| Compound | System | Functional | Remark | Result |
|---|---|---|---|---|
| amorphous SiO₂ with an areal fluorine density of 4.1 atoms/nm² | etch step (*O)SiF3 + ClF3(g) → *OClF2 + SiF4(g) (ClF3 breaking the last Si-O back bond; once the site has reacted with 1 HF), reacting Si initially has nearest neighbors F at 1.56, 1.57 and 1.57 Å and O at 1.61 Å and loses its bond to the one at 1.61 Å, 1.45 nm² cell | RPBE//r2SCAN+rVV10 | not checked against measurements; a better way to the gas may need less; one patch of a glass that a learned potential made; one site of one small amorphous model; other bonds change too; the surface is metastable, as it has a lower form | desorption energy of the gas-phase product -0.23 eV |
| Ru(0001) with 4.0×10¹⁴ cm⁻² Cl adsorbed on the terrace | etch step *RuO3 + *Cl → RuO3Cl(g) (the Ru is an adatom, and takes Cl from the terrace), cell area 1.01 nm² | rev-vdW-DF2//r2SCAN+rVV10 | not checked against measurements; a structure isn't fully relaxed; the open-shell product is less sure | desorption energy of the gaseous product from its lowest adsorbed form found 5.32 eV |
| chlorine-passivated silicon (001) surface with 2×1 periodicity | reaction PH3(g) + Cl* → PH2* + HCl(g) (exchange with a surface group; the two bonds swap partners) at a surface Ge atom next to Ge, surface supercell of 2.36 nm² | r2SCAN+rVV10 | not checked against measurements; includes a rearrangement after desorption | desorption energy of the gaseous product -0.25 eV |
| amorphous InGaZnO₄ with a surface OH concentration of 6.9 per nm² | reaction O-H* + Ta(NtBu)(NEt2)3 → O-Ta(NtBu)(NEt2)2* + HNEt2 (first ligand exchange), surface supercell of 1.16 nm² | rev-vdW-DF2//r2SCAN+rVV10 | not checked against measurements; includes a rearrangement after desorption; one patch of a glass that a learned potential made | desorption energy of the gaseous product -0.07 eV |
| chlorine-passivated silicon (001) surface with 2×1 periodicity | reaction SiH4(g) + Cl* → SiH3* + HCl(g) (exchange with a surface group; the two bonds swap partners) at a surface Si atom, surface supercell of 2.36 nm² | r2SCAN+rVV10 | not checked against measurements; includes a rearrangement after desorption; other bonds change too | desorption energy of the gaseous product -0.10 eV |
| Ir(111) with 1.0 O per nm² on its terrace | etch step *IrO + *O → IrO2(g) (the Ir is an adatom, and takes O from the terrace), 1.02 nm² cell | r2SCAN+rVV10 | not checked against measurements; a structure isn't fully relaxed; the open-shell product is less sure | desorption energy of the gaseous product from its lowest adsorbed form found 4.40 eV |
| hydroxylated monoclinic-phase HfO₂ (-111), OH site density 2.3 per nm² terminal plus 2.3 per nm² bridging | reaction O-Hf(C5H5)(NMe2)2* + H2O → O-Hf(C5H5)(NMe2)(OH)* + HNMe2 (co-reactant's ligand exchange; following O-H* + HfCp(NMe2)3 → O-Hf(C5H5)(NMe2)2* + HNMe2; the grafted Hf is bonded to two O of the surface), surface supercell of 1.31 nm² | rev-vdW-DF2//r2SCAN+rVV10 | not checked against measurements; includes a rearrangement after desorption | desorption energy of the gaseous product -1.05 eV |
| β-Si₃N₄(0001) terminated with 6.0 NH₂ and 6.0 NH groups per nm² | reaction N-H* + SiH(NMe2)3 → N-Si(NMe2)3* + H2 (first ligand exchange), surface supercell of 1.50 nm² | r2SCAN+rVV10 | not checked against measurements; includes a rearrangement after desorption | desorption energy of the gaseous product -0.54 eV |